Task: estimate the r2SCAN result for an O atom (bonded to 1 In and 2 Ga; 2.83 Å from the defect) at an O vacancy holding one H (charge +1; as H on metal; the missing O was bonded to 3 Ga; nearest metals Ga at 1.8 Å, Ga at 2.2 Å, Ga at 2.3 Å, Ga at 2.8 Å and Ga at 3.4 Å) in amorphous In-Ga oxide (In:Ga = 1:5) (remark: not checked against measurements; a learned potential made the glass; without the cell's charged background, about 0.2 eV higher per unit of positive charge; with the core hole its sign may differ).
Answer: initial-state ΔBE(O 1s) vs. the O mean in the defect-free film 0.28 eV and initial-state ΔBE(O 1s) vs. the same atom without the defect 0.34 eV

Task: estimate the r2SCAN result for an O atom (bonded to 3 Ga; to 2 Ga and 1 Zn without the defect; 3.40 Å from the defect) at an O vacancy holding one H (charge -1; as H on metal; the missing O was bonded to 2 Ga and 1 Zn; nearest metals Ga at 1.3 Å, Ga at 2.0 Å, Zn at 2.1 Å, Ga at 3.1 Å and Ga at 3.3 Å) in gallium zinc oxide (amorphous, 2 Ga per 1 Zn) (remark: not checked against measurements; a learned potential made the glass; metals trap two of the electrons, and in HSE06 such forms are almost never as stable as charge +1; without the cell's charged background, about 0.2 eV higher per unit of positive charge; with the core hole its sign may differ).
Answer: initial-state ΔBE(O 1s) vs. the O mean in the defect-free film 0.43 eV and initial-state ΔBE(O 1s) vs. the same atom without the defect -0.45 eV

Task: estimate the r2SCAN result for an O atom (bonded to 2 In and 1 Ga; 2.92 Å from the defect) at an O vacancy holding one H (charge -1; as H on metal; the missing O was bonded to 3 In and 1 Ga; nearest metals Ga at 1.3 Å, In at 1.7 Å, In at 2.6 Å, In at 2.6 Å and In at 3.7 Å) in indium gallium oxide (amorphous, 3 In per 1 Ga) (remark: not checked against measurements; a learned potential made the glass; metals trap two of the electrons, and in HSE06 such forms are almost never as stable as charge +1; without the cell's charged background, about 0.2 eV higher per unit of positive charge; with the core hole its sign may differ).
Answer: initial-state ΔBE(O 1s) vs. the O mean in the defect-free film 0.28 eV and initial-state ΔBE(O 1s) vs. the same atom without the defect -0.04 eV

Q: What does r2SCAN give for an O atom (bonded to 3 In and 1 Zn; 3.43 Å from the defect) at an O vacancy (charge +2; the missing O was bonded to 1 In and 3 Zn; nearest metals Zn at 1.9 Å, Zn at 2.1 Å, In at 2.6 Å, Zn at 2.9 Å and Ga at 3.3 Å) in InGaZnO4 quenched into the amorphous state at 270 K ps⁻¹ (remark: not checked against measurements; a learned potential made the glass; includes a lasting rearrangement of the glass; without the cell's charged background, about 0.2 eV higher per unit of positive charge; with the core hole its sign may differ)?
A: The initial-state ΔBE(O 1s) vs. the O mean in the defect-free film is 0.24 eV and the initial-state ΔBE(O 1s) vs. the same atom without the defect is 0.17 eV.

Q: What does r2SCAN give for an O atom (bonded to 3 Zn; 2.69 Å from the defect) at an O vacancy holding one H (charge +1; as H on metal; the missing O was bonded to 1 Ga and 3 Zn; nearest metals Ga at 1.8 Å, Zn at 1.9 Å, Zn at 2.4 Å, Zn at 3.0 Å and Zn at 3.2 Å) in gallium zinc oxide (amorphous, 1 Ga per 2 Zn) (remark: not checked against measurements; a learned potential made the glass; without the cell's charged background, about 0.2 eV higher per unit of positive charge; with the core hole its sign may differ)?
A: The initial-state ΔBE(O 1s) vs. the O mean in the defect-free film is -0.53 eV and the initial-state ΔBE(O 1s) vs. the same atom without the defect is 0.00 eV.

Task: estimate the r2SCAN result for an O atom (bonded to 4 In; 3.47 Å from the defect) at interstitial H (charge +1; as a hydroxyl; nearest metals In at 2.4 Å, In at 2.8 Å, In at 2.8 Å, In at 2.9 Å and Ga at 3.0 Å) in amorphous InGaZnO_x (In/Ga/Zn molar ratio 4/1/1) (remark: not checked against measurements; a learned potential made the glass; without the cell's charged background, about 0.2 eV higher per unit of positive charge; with the core hole its sign may differ).
Answer: initial-state ΔBE(O 1s) vs. the O mean in the defect-free film 0.25 eV and initial-state ΔBE(O 1s) vs. the same atom without the defect 0.24 eV

Task: estimate the r2SCAN result for an O atom (bonded to 3 In and 1 Zn; 2.94 Å from the defect) at an O vacancy holding two H (charge +2; as one H on metal and a hydroxyl; the missing O was bonded to 2 In and 2 Zn; nearest metals Zn at 1.9 Å, In at 2.0 Å, In at 2.3 Å, Zn at 3.0 Å and Zn at 3.5 Å) in amorphous In-Zn oxide (In:Zn = 1:2) (remark: not checked against measurements; a learned potential made the glass; without the cell's charged background, about 0.2 eV higher per unit of positive charge; with the core hole its sign may differ).
Answer: initial-state ΔBE(O 1s) vs. the O mean in the defect-free film 0.15 eV and initial-state ΔBE(O 1s) vs. the same atom without the defect 0.23 eV

Q: What does r2SCAN give for an O atom (bonded to 3 Ga; 3.00 Å from the defect) at interstitial H (charge -1; as a hydroxyl; nearest metals Ga at 2.4 Å, Ga at 2.6 Å, Ga at 2.6 Å, Ga at 2.8 Å and Zn at 2.8 Å) in gallium zinc oxide (amorphous, 5 Ga per 1 Zn) (remark: not checked against measurements; a learned potential made the glass; it may ionize in a larger cell; metals trap two of the electrons, and in HSE06 such forms are almost never as stable as charge +1; includes a lasting rearrangement of the glass; without the cell's charged background, about 0.2 eV higher per unit of positive charge; with the core hole its sign may differ)?
A: The initial-state ΔBE(O 1s) vs. the O mean in the defect-free film is -0.43 eV and the initial-state ΔBE(O 1s) vs. the same atom without the defect is -0.48 eV.

Q: What does r2SCAN give for an O atom (bonded to 2 In and 1 Ga; 2.60 Å from the defect) at interstitial H (charge -1; as H on metal; nearest metals Zn at 1.7 Å, Ga at 1.8 Å, In at 2.6 Å, Ga at 3.2 Å and Zn at 3.2 Å) in amorphous InGaZnO_x (In/Ga/Zn molar ratio 3/1/2) (remark: not checked against measurements; a learned potential made the glass; usually not the lowest form at this charge; without the cell's charged background, about 0.2 eV higher per unit of positive charge; with the core hole its sign may differ)?
A: The initial-state ΔBE(O 1s) vs. the O mean in the defect-free film is -0.14 eV and the initial-state ΔBE(O 1s) vs. the same atom without the defect is -0.26 eV.

Task: estimate the r2SCAN result for an O atom (bonded to 1 In and 2 Zn; 3.48 Å from the defect) at an O vacancy (charge +2; the missing O was bonded to 1 In and 3 Zn; nearest metals Zn at 2.0 Å, Zn at 2.2 Å, Zn at 2.5 Å, In at 2.6 Å and Zn at 3.4 Å) in amorphous In-Zn oxide (In:Zn = 1:1) (remark: not checked against measurements; a learned potential made the glass; without the cell's charged background, about 0.2 eV higher per unit of positive charge; with the core hole its sign may differ).
Answer: initial-state ΔBE(O 1s) vs. the O mean in the defect-free film 0.18 eV and initial-state ΔBE(O 1s) vs. the same atom without the defect 0.27 eV

Task: estimate the r2SCAN result for an O atom (bonded to 3 In and 1 Zn; 2.97 Å from the defect) at interstitial H (charge +1; as a hydroxyl; nearest metals Zn at 2.3 Å, Zn at 2.4 Å, Zn at 2.8 Å, In at 2.9 Å and Zn at 2.9 Å) in amorphous InGaZnO_x (In/Ga/Zn molar ratio 4/2/3) (remark: not checked against measurements; a learned potential made the glass; without the cell's charged background, about 0.2 eV higher per unit of positive charge; with the core hole its sign may differ).
Answer: initial-state ΔBE(O 1s) vs. the O mean in the defect-free film 0.20 eV and initial-state ΔBE(O 1s) vs. the same atom without the defect -0.09 eV

Q: What does r2SCAN give for an O atom (bonded to 2 In and 1 Ga; 3.03 Å from the defect) at an O vacancy (charge 0; the missing O was bonded to 2 In and 1 Ga; nearest metals In at 1.7 Å, In at 1.7 Å, Ga at 2.6 Å, Ga at 3.1 Å and Ga at 3.3 Å) in indium gallium oxide (amorphous, 2 In per 1 Ga) (remark: not checked against measurements; a learned potential made the glass; it may ionize in a larger cell; with the core hole its sign may differ)?
A: The initial-state ΔBE(O 1s) vs. the O mean in the defect-free film is -0.39 eV and the initial-state ΔBE(O 1s) vs. the same atom without the defect is -0.03 eV.

Q: What does r2SCAN give for an O atom (bonded to 4 In; 3.28 Å from the defect) at interstitial H (charge -1; as H on metal; nearest metals In at 1.9 Å, In at 1.9 Å, In at 3.0 Å, In at 3.1 Å and In at 3.4 Å) in indium zinc oxide (amorphous, 2 In per 1 Zn) (remark: not checked against measurements; a learned potential made the glass; the structure isn't a minimum in HSE06; usually not the lowest form at this charge; without the cell's charged background, about 0.2 eV higher per unit of positive charge; with the core hole its sign may differ)?
A: The initial-state ΔBE(O 1s) vs. the O mean in the defect-free film is -0.17 eV and the initial-state ΔBE(O 1s) vs. the same atom without the defect is -0.06 eV.

Task: estimate the r2SCAN result for an O atom (bonded to 1 In and 3 Zn; 2.13 Å from the defect) at interstitial H (charge -1; as a hydroxyl; nearest metals Zn at 2.4 Å, In at 2.5 Å, Zn at 2.6 Å, In at 2.6 Å and Zn at 2.8 Å) in indium zinc oxide (amorphous, 1 In per 3 Zn) (remark: not checked against measurements; a learned potential made the glass; metals trap two of the electrons, and in HSE06 such forms are almost never as stable as charge +1; includes a lasting rearrangement of the glass; without the cell's charged background, about 0.2 eV higher per unit of positive charge; with the core hole its sign may differ).
Answer: initial-state ΔBE(O 1s) vs. the O mean in the defect-free film -0.13 eV and initial-state ΔBE(O 1s) vs. the same atom without the defect -0.43 eV

Q: What does r2SCAN give for an O atom (bonded to 1 Ga and 3 Zn; 3.82 Å from the defect) at an O vacancy holding one H (charge -1; as H on metal; the missing O was bonded to 2 Ga and 2 Zn; nearest metals Ga at 1.5 Å, Ga at 1.6 Å, Zn at 1.9 Å, Zn at 2.4 Å and Zn at 2.9 Å) in gallium zinc oxide (amorphous, 1 Ga per 1 Zn) (remark: not checked against measurements; a learned potential made the glass; metals trap two of the electrons, and in HSE06 such forms are almost never as stable as charge +1; without the cell's charged background, about 0.2 eV higher per unit of positive charge; with the core hole its sign may differ)?
A: The initial-state ΔBE(O 1s) vs. the O mean in the defect-free film is 0.33 eV and the initial-state ΔBE(O 1s) vs. the same atom without the defect is -0.02 eV.

Q: What does r2SCAN give for an O atom (bonded to 3 Ga; to 4 Ga without the defect; 2.60 Å from the defect) at an O vacancy (charge 0; the missing O was bonded to 3 Ga; nearest metals Ga at 1.7 Å, Ga at 1.9 Å, Ga at 3.1 Å, Ga at 3.2 Å and Ga at 3.7 Å) in am-Ga2O3 (remark: not checked against measurements; a learned potential made the glass; includes a lasting rearrangement of the glass; with the core hole its sign may differ)?
A: The initial-state ΔBE(O 1s) vs. the O mean in the defect-free film is -0.07 eV and the initial-state ΔBE(O 1s) vs. the same atom without the defect is -0.26 eV.

Task: estimate the r2SCAN result for an O atom (bonded to 1 In, 1 Ga and 1 Zn; 2.51 Å from the defect) at an O vacancy holding one H (charge +1; as H on metal; the missing O was bonded to 3 Ga; nearest metals Ga at 1.7 Å, Ga at 1.9 Å, Ga at 2.0 Å, Zn at 3.5 Å and Zn at 3.5 Å) in amorphous In-Ga-Zn oxide (In:Ga:Zn = 1:3:2) (remark: not checked against measurements; a learned potential made the glass; without the cell's charged background, about 0.2 eV higher per unit of positive charge; with the core hole its sign may differ).
Answer: initial-state ΔBE(O 1s) vs. the O mean in the defect-free film -0.06 eV and initial-state ΔBE(O 1s) vs. the same atom without the defect 0.13 eV

Q: What does r2SCAN give for an O atom (bonded to 3 Ga; 3.30 Å from the defect) at interstitial H (charge +1; as a hydroxyl; nearest metals Ga at 2.5 Å, Ga at 2.5 Å, Ga at 2.7 Å, Ga at 3.3 Å and Ga at 3.5 Å) in indium gallium oxide (amorphous, 1 In per 2 Ga) (remark: not checked against measurements; a learned potential made the glass; without the cell's charged background, about 0.2 eV higher per unit of positive charge; with the core hole its sign may differ)?
A: The initial-state ΔBE(O 1s) vs. the O mean in the defect-free film is -0.14 eV and the initial-state ΔBE(O 1s) vs. the same atom without the defect is 0.03 eV.

Task: estimate the r2SCAN result for an O atom (bonded to 3 Ga; 2.96 Å from the defect) at an O vacancy holding two H (charge 0; as two H on metals; the missing O was bonded to 1 In and 2 Ga; nearest metals Ga at 1.9 Å, Ga at 2.0 Å, In at 2.2 Å, In at 3.2 Å and Ga at 3.2 Å) in indium gallium oxide (amorphous, 1 In per 1 Ga) (remark: not checked against measurements; a learned potential made the glass; with the core hole its sign may differ).
Answer: initial-state ΔBE(O 1s) vs. the O mean in the defect-free film 0.42 eV and initial-state ΔBE(O 1s) vs. the same atom without the defect -0.05 eV

Q: What does r2SCAN give for an O atom (neighbours Zn at 1.81 Å (which has 3 O), Zn at 1.98 Å (4 O), Zn at 2.01 Å (4 O); 3.54 Å from the defect) at interstitial H (charge -1; as H on metal; nearest metals Zn at 1.6 Å, Zn at 1.8 Å, Zn at 2.6 Å, Ga at 2.9 Å and Zn at 3.2 Å) in amorphous Ga-Zn oxide (Ga:Zn = 1:5) (remark: not checked against measurements; a learned potential made the glass; usually not the lowest form at this charge; without the cell's charged background, about 0.2 eV higher per unit of positive charge; with the core hole its sign may differ)?
A: The initial-state ΔBE(O 1s) vs. the O mean in the defect-free film is -0.18 eV and the initial-state ΔBE(O 1s) vs. the same atom without the defect is -0.46 eV.

Task: estimate the r2SCAN result for an O atom (bonded to 1 In, 1 Ga and 1 Zn; 3.22 Å from the defect) at interstitial H (charge -1; as H on metal; nearest metals Ga at 1.6 Å, Ga at 2.4 Å, Ga at 2.7 Å, Ga at 2.8 Å and Zn at 3.4 Å) in amorphous InGaZnO_x (In/Ga/Zn molar ratio 1/2/1) (remark: not checked against measurements; a learned potential made the glass; usually not the lowest form at this charge; without the cell's charged background, about 0.2 eV higher per unit of positive charge; with the core hole its sign may differ).
Answer: initial-state ΔBE(O 1s) vs. the O mean in the defect-free film -0.23 eV and initial-state ΔBE(O 1s) vs. the same atom without the defect 0.06 eV

Q: What does r2SCAN give for an O atom (bonded to 3 In; 2.59 Å from the defect) at interstitial H (charge -1; as a hydroxyl; nearest metals In at 2.6 Å, In at 2.7 Å, In at 2.7 Å, In at 2.8 Å and In at 2.9 Å) in amorphous In2O3 (remark: not checked against measurements; a learned potential made the glass; it may ionize in a larger cell; metals trap two of the electrons, and in HSE06 such forms are almost never as stable as charge +1; without the cell's charged background, about 0.2 eV higher per unit of positive charge; with the core hole its sign may differ)?
A: The initial-state ΔBE(O 1s) vs. the O mean in the defect-free film is 0.32 eV and the initial-state ΔBE(O 1s) vs. the same atom without the defect is 0.27 eV.

Task: estimate the r2SCAN result for an O atom (bonded to 2 In and 1 Ga; 3.93 Å from the defect) at interstitial H (charge -1; as a hydroxyl; nearest metals In at 2.7 Å, In at 2.8 Å, In at 2.9 Å, Ga at 2.9 Å and Ga at 2.9 Å) in amorphous InGaZnO_x (In/Ga/Zn molar ratio 2/1/1) (remark: not checked against measurements; a learned potential made the glass; metals trap two of the electrons, and in HSE06 such forms are almost never as stable as charge +1; includes a lasting rearrangement of the glass; without the cell's charged background, about 0.2 eV higher per unit of positive charge; with the core hole its sign may differ).
Answer: initial-state ΔBE(O 1s) vs. the O mean in the defect-free film -0.72 eV and initial-state ΔBE(O 1s) vs. the same atom without the defect 0.06 eV

Task: estimate the r2SCAN result for an O atom (bonded to 1 Ga and 3 Zn; 2.67 Å from the defect) at an O vacancy (charge +2; the missing O was bonded to 1 In and 3 Zn; nearest metals Zn at 2.4 Å, Zn at 2.4 Å, Zn at 2.4 Å, In at 2.6 Å and Zn at 3.1 Å) in amorphous InGaZnO_x (In/Ga/Zn molar ratio 1/1/4) (remark: not checked against measurements; a learned potential made the glass; includes a lasting rearrangement of the glass; without the cell's charged background, about 0.2 eV higher per unit of positive charge; with the core hole its sign may differ).
Answer: initial-state ΔBE(O 1s) vs. the O mean in the defect-free film 0.51 eV and initial-state ΔBE(O 1s) vs. the same atom without the defect 0.23 eV